Pr$_{2}$Ru$_{3}$Ge$_{5}$ in Ibam was studied in r2SCAN, where its ΔH$_{f}$ equals -0.67 eV per atom.
Within r2SCAN, PdGeTe in Pca2$_{1}$ is found to have an electronic density of states N(E$_{F}$) with SO coupling of 0.14 per eV per atom.